formula	symmetry	case	method	result
Al3BaMg9	C2/m	silver at the magnesium position (10-fold site), 1/36 substitution	PBEsol	substitutional energy -0.59 eV
AgHfMgZr	-	(110) thin film, ≈9 Å thick, Ag → Au substitution at the outermost Ag sites	PBEsol	average nearest-neighbor distance ⟨d_NN⟩ 2.844 Å; z_max − z_min of the atomic positions 6.813 Å; distance from a substituted site to the nearest host atom in the film 2.729 Å